[LAK + Landauer transport] Ru at the symmetric Σ9 (221)[1-10] tilt GB in Mo (bcc), replacing Mo, 3.36 solute atoms per nm² (remark: the same calculation in r2SCAN missed its lab check on pure metals' clean boundaries; may not be converged): segregation-induced change in GB specific resistance = 0.049 fΩ m², ASR (area-specific resistance) = 0.993 fΩ m², mean electron reflectivity = 53.3 %, area-normalized Landauer conductance = 0.5369 ×10¹⁵ S/m²
[LDA + Landauer transport] symmetric Σ5 [001] tilt grain boundary on the (310) plane of CsCl-type RuAl containing Mn in place of Al, solute coverage of 3.55 nm⁻² (remark: the same calculation in r2SCAN missed its lab check on pure metals' clean boundaries; what a magnetic solute adds depends strongly on the functional; may not be converged): segregation-induced change in GB specific resistance = -0.020 fΩ m², ASR (area-specific resistance) = 2.20 fΩ m², mean electron reflectivity = 74.3 %, area-normalized Landauer conductance = 0.3380 ×10¹⁵ S/m²
[LAK + Landauer transport] interstitially dissolved oxygen at the asymmetric 77° boundary between (9 -5 -4 -3) and (-3 8 -5 -7) facing planes in hcp ruthenium, 116 sites prescreened with a machine-learned potential, this one at rank 110 from the most stable, 1.09 solute atoms per square nanometre (remark: the same calculation in r2SCAN missed its lab check on pure metals' clean boundaries): segregation-induced change in GB specific resistance = 0.028 fΩ m², ASR (area-specific resistance) = 0.741 fΩ m², ⟨R⟩ for electrons impinging from the (9 -5 -4 -3) grain = 52.3 %, ⟨R⟩ for electrons impinging from the (-3 8 -5 -7) grain = 56.0 %, area-normalized Landauer conductance = 0.7309 ×10¹⁵ S/m²
[r²SCAN + Landauer transport] Cl at the Σ3 (112)[1-10] symmetric tilt grain boundary in fcc Cu, substituting for Cu, 3.19 solute atoms per nm² (remark: this method missed its lab check on pure metals' clean boundaries; may not be converged): segregation-induced change in GB specific resistance = 0.63 fΩ m², ASR (area-specific resistance) = 0.735 fΩ m², mean electron reflectivity = 45.3 %, area-normalized Landauer conductance = 0.6167 ×10¹⁵ S/m²
[PBEsol + Landauer transport] Cl at the grain boundary of a Σ5 (001) twist bicrystal of fcc Rh, replacing Rh, 1.38 solute atoms per nm² (remark: the same calculation in r2SCAN missed its lab check on pure metals' clean boundaries; may not be converged): segregation-induced change in GB specific resistance = 0.045 fΩ m², ASR (area-specific resistance) = 0.466 fΩ m², mean electron reflectivity = 52.4 %, area-normalized Landauer conductance = 1.125 ×10¹⁵ S/m²
[LAK + Landauer transport] Ti substituting for Ni at the Σ3 (112)[1-10] symmetric tilt grain boundary in CsCl-type NiAl, solute coverage of 1.24 nm⁻² (remark: the same calculation in r2SCAN missed its lab check on pure metals' clean boundaries; may not be converged): segregation-induced change in GB specific resistance = 0.345 fΩ m², ASR (area-specific resistance) = 0.651 fΩ m², mean electron reflectivity = 40.5 %, area-normalized Landauer conductance = 0.6217 ×10¹⁵ S/m²
[PBEsol + SOC + Landauer transport] Si at the grain boundary of a Σ3 (112)[1-10] symmetric tilt bicrystal of fcc Ir, replacing Ir, 2.76 solute atoms per nm² (remark: the same calculation in r2SCAN missed its lab check on pure metals' clean boundaries; may not be converged): segregation-induced change in GB specific resistance = 0.113 fΩ m², ASR (area-specific resistance) = 0.714 fΩ m², mean electron reflectivity = 57.6 %, area-normalized Landauer conductance = 0.8064 ×10¹⁵ S/m²